Computed values

crystal & symmetry & system & theory & remark & result \\
\hline
amorphous InGaZnO4 (cooled at 3 K/ps) & - & O atom (bonded to 2 Ga and 2 Zn; 2.68 Å from the defect) at an O vacancy holding one H (charge +1; as H on metal; the missing O was bonded to 1 In and 2 Ga; nearest metals Ga at 1.5 Å, Ga at 2.0 Å, In at 2.5 Å, In at 3.2 Å and Ga at 3.6 Å) & LAK on r2SCAN geometries & such values missed their lab check; a learned potential made the glass; includes a lasting rearrangement of the glass & quadrupole coupling C_Q of ¹⁷O -2.43 MHz \\
Si(100)-(2×1), with one OH and one H on each dimer, and every OH on the same side of the row & - & surface Si atom (bonded to H and 2 Si, and to Sn of the adsorbate; 1.5 Å below the adsorbate-free surface's top heavy atom) beside reacted Sn(NMe2)4 (split into C6H19N3Sn (with H from the slab, on Si) and C2H6N (on Si)), coverage 0.85 per nm² & PBEsol ΔSCF on r2SCAN+rVV10 geometries & its lab check passed, but had no case like this; other products may be lower & core-level Si 2p3/2 binding energy (from the vacuum level of the adsorbate-free surface, calibrated to one measured line) 104.37 eV; core-level Si 2p3/2 binding-energy shift (relative to the substrate's own line) 0.66 eV \\
CHOH adsorbed on O-precovered Ru(0001) with 3.9 O atoms per nm² & - & slab area 1.02 × 10⁻¹⁴ cm² per cell & rev-vdW-DF2 & this method missed its lab check on clean surfaces & formation energy (against CH4(g), H2O(g) and H2(g)) 1.12 eV \\
hexagonal tungsten monocarbide & P$\bar{6}$m2, hexagonal & S randomly substituted for C, defect-to-lattice-site ratio 2.9:100, corresponding to 6% of the carbon positions & GGA-PBEsol & - & root-mean-square displacement of the atoms from their lattice sites 0.04 Å; largest principal strain against the perfect crystal at equal volume (in any cell, uncertain by up to 2 points) 0.1 % \\
a-GaZnO (Ga:Zn = 5:1) & - & O atom (bonded to 3 Ga; 2.40 Å from the defect) at interstitial H (charge -1; as H on metal; nearest metals Ga at 1.5 Å, Ga at 2.0 Å, Ga at 3.2 Å, Zn at 3.3 Å and Ga at 3.6 Å) & LAK on r2SCAN geometries & such values missed their lab check; a learned potential made the glass; usually not the lowest form at this charge; includes a lasting rearrangement of the glass & quadrupole coupling C_Q of ¹⁷O 5.60 MHz \\
pristine molybdenum (110) substrate & - & C atom (bonded to H, 2 C and Ru; one of 4 alike) of intact adsorbed Ru(EtCp)2, 0.89 nm⁻² coverage & RPBE ΔSCF on r2SCAN+rVV10 geometries & its lab check passed, but had no case like this; partly dissociated, with a bond stretched by over 18% & core-level C 1s binding energy (from the Fermi level, calibrated to one measured line) 284.41 eV \\
monoclinic zirconium oxide & P2$_{1}$/c, monoclinic & Re at the Zr position, spin magnetic moments of 2 and 3 μB in charge states +1 and 0, respectively & HISS & a lower electronic state was found; the host also self-traps holes; such barriers missed their lab check, and real ones can be far lower & Marcus capture barrier (hole capture at charge 0) 0.42 eV \\
aluminium arsenide & - & Ba at the Al position & r2SCAN with HSE06 band edges & such peaks were too low in GaN; this method missed its lab check on levels & emission peak if radiative (hole capture at charge -1) 0.99 eV \\
amorphous HfO$_{2}$ surface with an OH density of 6.7 nm⁻² & - & bis(ethylcyclopentadienyl)ruthenium adsorbed on a full inhibitor layer of butylphosphonic acid (bound by BuPO3H2 + OH* → PC4H10O3* + H2O; 3.3 per nm²), less one molecule per cell,, 1.19 nm² of surface per supercell & transition-state theory on rev-vdW-DF2//r2SCAN+rVV10 & not checked against measurements; one patch of a glass that a learned potential made; with estimated vibrations & Arrhenius activation energy of molecular desorption (250 °C) 1.16 eV; log10 of the rate constant of molecular desorption in s⁻¹ (150 °C) 4.4; log10 of the rate constant of molecular desorption in s⁻¹ (250 °C) 7.0; log10 of the rate constant of molecular desorption in s⁻¹ (350 °C) 8.8 \\
HfCl$_{4}$ on clean amorphous Al$_{2}$O$_{3}$ & - & associative (non-dissociative) adsorption at 0.90 nm⁻² & r2SCAN+rVV10 & one small patch, and a learned potential made the glass; at best metastable, as a reacted form is lower in r2SCAN+rVV10 & shortest bond from adsorbate Cl to surface Al 2.25 Å; shortest bond from adsorbate Hf to surface O 2.13 Å; largest change in Hf-Cl bond length on adsorption 0.277 Å \\
Ca5Pd2 & C2/c & r2SCAN structure, axes b < c < a & r2SCAN + Boltzmann transport with a constant mean free path & this method missed its lab check; the bands' parts of the mean Hall coefficient nearly cancel, so unequal scattering could change even its sign & apparent carrier density from the size of the mean Hall coefficient at 295 K 1.76 ×10²² cm⁻³; Hall mobility at 295 K per nm of mean free path 1.33 cm²/(V s) \\
MoCl$_{5}$ on freestanding 1L-MoS$_{2}$ & - & associative (non-dissociative) adsorption at 0.72 nm⁻² & r2SCAN+rVV10 & - & shortest nonbonded distance from adsorbate Cl to surface S 3.48 Å; largest change in Mo-Cl bond length on adsorption 0.014 Å \\
alpha-quartz SiO2 & P3221 & B on Si's site next to P on Si's site, charge +1, spin 1/2, about C1 symmetry, nucleus: O with 2 Si at 1.59 to 1.62 Å, 2.64 Å from the atom with the most spin & r2SCAN on HSE06 geometries & in a test radical the isotropic part was over 25% off the all-electron value & isotropic ¹⁷O hyperfine coupling a -5.21 MHz; axial ¹⁷O hyperfine coupling b (A∥ = a + 2b) -7.75 MHz \\
pyridine adsorbate on a bare Ni(111) slab & - & associative (non-dissociative) adsorption at 1.20 nm⁻² & r2SCAN+rVV10 & - & shortest bond from adsorbate C to surface Ni 2.06 Å; shortest bond from adsorbate N to surface Ni 1.95 Å; largest change in C-C bond length on adsorption 0.056 Å; largest change in C-N bond length on adsorption 0.051 Å \\
BPSG oxide with atomic ratios B/Si = 3/14 and P/Si = 2/14 (simulation cell Si$_{28}$B$_{6}$P$_{4}$O$_{75}$) & - & reaction B-O + NH3 → B-NH2 + H-O of one molecule with one B-O bond, at one 1.37 Å bond picked for a low transition state, with the attacked B bonded to 3 O, and the leaving O to 1 B and 1 Si at an angle of 144° to the bond, with the molecule beside it, before it reacts & r2SCAN+rVV10 & the glass is a bond-switching model & distance from the attacked B to the leaving O 1.44 Å; distance from the attacked B to the molecule's N 1.65 Å; distance from the molecule's N to the transferred H 1.03 Å; distance from the leaving O to the transferred H 2.49 Å \\
Co(Me-amd)2 adsorbed on Co/Si-terminated CoSi(100) precovered with 6.4 Cl per nm² & - & 1.56 nm² cell, Me-amd: N,N'-dimethylacetamidinate & r2SCAN+rVV10//rev-vdW-DF2 & the same calculation in rev-vdW-DF2 missed its lab check on clean surfaces; the energy of spin polarization is rev-vdW-DF2's; the slab's lower magnetic state isn't used; may be bound too weakly, as this method favours another spin & adsorption energy (negative if bound) -2.63 eV \\